DFT results

an InP(110)/Bi$_{2}$O$_{2}$Se(103) heterostructure was studied in r²SCAN+rVV10 with HSE06 band edges, where its CBO (InP relative to Bi$_{2}$O$_{2}$Se) equals 0.70 eV.

rhombohedral Ge$_{2}$Rh$_{4}$V [#166] was studied in r²SCAN, where its mean Bader effective charge Q$_{B}$ of V equals 1.25 e, its mean Bader effective charge Q$_{B}$ of Rh equals -0.50 e and its mean Bader effective charge Q$_{B}$ of Ge equals 0.37 e.

Within r²SCAN, orthorhombic O$_{9}$Pu$_{3}$Tl [#65] is found to have a calculated smallest valence-to-conduction band separation at the same k-point of 0.84 eV.

Within r²SCAN+rVV10 with HSE06 band edges, H vacancy in BaSn2O2(OH)2 [P21/m] (site 2e at 0.7 0.25 0.78) (remark: further charges may be stable) is found to have an unpaired-electron count n$_{unp}$ at a net charge of +1 of 0.00, an unpaired-electron count n$_{unp}$ at a net charge of 0 of 1 and an unpaired-electron count n$_{unp}$ at a net charge of -1 of 0.00.